InGaZnO$_4$ quenched into the amorphous state at 3 K ps⁻¹, In atom (bonded to 6 O; 3.51 Å from the defect) at an O vacancy holding two H (charge 0; as two H on metals; the missing O was bonded to 2 In and 1 Ga; nearest metals Ga at 1.9 Å, In at 2.0 Å, In at 2.5 Å, Zn at 3.1 Å and Ga at 3.4 Å) by HSE06 on r2SCAN geometries (remark: such values missed their lab check, which had only other elements; a learned potential made the glass) -> nuclear quadrupole interaction constant C_Q(¹¹⁵In) 206 MHz
monoclinic ZrO$_2$($\bar{1}$11) with a bridging hydroxyl coverage of 4.5 OH/nm², reaction O-H* + O-Zr(NEtMe)3* → (O)2Zr(NEtMe)2* + HNEtMe (later ligand exchange; following O-H* + Zr(NEtMe)4 → O-Zr(NEtMe)3* + HNEtMe; the grafted Zr is bonded to two O of the surface), surface supercell of 1.33 nm² by RPBE//r2SCAN+rVV10 (remark: r2SCAN+rVV10 missed its lab check on barriers; other bonds change too) -> overall kinetic barrier for reaction and desorption (largest cumulative climb between any state and a later one) 0.62 eV
Ru(0001), with a full layer of H in fcc hollows, O atom (bonded to 3 Ru of the surface; accepting an H bond from O) of reacted O3 (split into H2O2 (with H2 from the slab, on Ru) and O (on Ru)), coverage 0.99 per nm² by PBEsol ΔSCF on r2SCAN+rVV10 geometries (remark: not checked against measurements; other products may be lower) -> O 1s binding energy plus the adsorbate-free surface's work function, minus the same level's binding energy for O bonded to O in gas-phase O$_3$ -6.55 eV
amorphous In-Ga-O with In:Ga = 1:1, Ga atom (bonded to 4 O; 3.64 Å from the defect) at an O vacancy (charge +2; the missing O was bonded to 2 In and 1 Ga; nearest metals In at 2.1 Å, In at 2.4 Å, Ga at 2.6 Å, Ga at 3.6 Å and In at 3.7 Å) by HSE06 on r2SCAN geometries (remark: such values missed their lab check; a learned potential made the glass; includes a lasting rearrangement of the glass) -> C_Q (e²qQ/h) of ⁷¹Ga -8.2 MHz
RhGa$_3$ in Cmcm, No. 63, r2SCAN-optimized geometry with lattice parameters a < c < b by r2SCAN + Boltzmann transport with a constant mean free path (remark: not checked against measurements) -> three-axis-averaged transverse orbital Δρ/ρ(0) at Bℓ = 100 T nm (ℓ the mean free path) 1.1 %, three-axis-averaged transverse orbital Δρ/ρ(0) at Bℓ = 1000 T nm (ℓ the mean free path) 38 %, three-axis-averaged longitudinal orbital magnetoresistance at Bλ = 100 T·nm 0.61 %, three-axis-averaged longitudinal orbital magnetoresistance at Bλ = 1000 T·nm 15 %
Al-terminated Al$_3$Ti(110) with an adlayer of OH, A = 1.4 nm² by rev-vdW-DF2 (remark: the surface itself rearranges; lies above a mixture of thinner and denser layers in rev-vdW-DF2) -> work function at an adsorbate density of 6.4 nm⁻² 3.40 eV, work function at an adsorbate density of 8.6 nm⁻² 3.07 eV, average QTAIM (Bader) charge per adsorbate at 8.6 nm⁻² -0.93 e
Si(100)-(2×1)-H with singly H-terminated dimer atoms, reaction Si-H* + BCl3 → Si-BCl2* + HCl (ligand exchange on a hydrogen-ended surface), surface supercell of 1.18 nm² by ωB97M-V//r2SCAN+rVV10 (remark: not checked against measurements) -> forward reaction barrier from the adsorbed state 1.74 eV, apparent activation energy (TS relative to the separated reactants) 1.42 eV, barrier for the back reaction of the adsorbed products 1.07 eV, overall kinetic barrier for reaction and desorption (largest cumulative climb between any state and a later one) 1.74 eV
wurtzite gallium nitride, Co$_{\mathrm{i}}$, charge +2, spin 3/2, about C3v symmetry, nucleus: Co with 3 N at 2.04 Å and 6 Ga at 2.32 to 2.58 Å, part of the defect and with the most spin by HSE06 hybrid DFT -> Voronoi spin population of the atom 2.527 electrons, s-projected spin magnetization within the atom's PAW sphere 0.007 electrons, net p-electron spin within the atom's projector augmented-wave sphere 0.024 electrons, d contribution to the site's PAW-sphere spin magnetisation 2.471 electrons
monoclinic HfO2 in P21/c, Zr on Hf's site next to a vacancy of O, on the O site with 4 Hf neighbours at a mean 2.20 Å, net spin 1 μB at charge -1 and 0 μB at charge -2 by r2SCAN meta-GGA (remark: the spin is unsure; one charge would lose its carrier to a band; this method missed its lab check) -> double acceptor level (-/2-) above E$_v$ 4.73 eV, double acceptor level (-/2-) below E$_c$ -0.15 eV
elementary step AlHF* + * → AlH* + F* on Rh(111) by harmonic transition-state theory on rev-vdW-DF2 (remark: this method missed its lab check on barriers; a bond is so stretched that an adsorbate may be little more than its pieces) -> log10(k$_1$/s⁻¹), forward step, T = 200 °C -12.1, log10(k$_1$/s⁻¹), forward step, T = 300 °C -7.8, log10(k$_1$/s⁻¹), forward step, T = 400 °C -4.7
gas-phase electron-impact dissociative ionization e + AsO$_2$H → AsO$_2$⁺ + H + 2e by CCSD(T)//ωB97X-D3(BJ) (remark: not checked against measurements) -> reaction threshold energy from thermochemistry at 0 K 13.20 eV
clean anatase TiO$_2$(101) surface, ordered monolayer of the alcohol C12H26O (R-OH → RO* + H*, R = dodecyl, H* on a surface anion) by r2SCAN+rVV10 on rev-vdW-DF2 geometries (remark: this kind of calculation missed its lab check; at one density or more, protons moved, so the layer isn't quite the equation's product) -> most favourable monolayer density in terms of energy per molecule (of 2.58, 3.45 and 5.17) 5.17 molecules/nm²